Computed values

orthorhombic CuNi$_3$Pt$_6$Ru$_6$ (#42) / r²SCAN / formation energy: 0.1 eV atom⁻¹